Computed values

r2SCAN ΔSCF on r2SCAN+rVV10 geometries predicts that a surface Hf atom (bonded to 7 O; 1.9 Å below the adsorbate-free surface's top heavy atom) beside reacted F2 (split into 2 × F (on Hf)) on hydroxylated (-111) surface of monoclinic HfO2 with 2.3 terminal and 2.3 bridging OH groups per nm² (coverage 0.76 per nm²) (remark: its lab check passed, but had no case like this; its calibration, in a metal, may not carry over; other products may be lower; less sure for a transition metal in a compound) has a Hf 4f7/2 core-electron binding energy (CEBE) from the adsorbate-free substrate's vacuum level on a scale anchored to one measured line of 21.59 eV.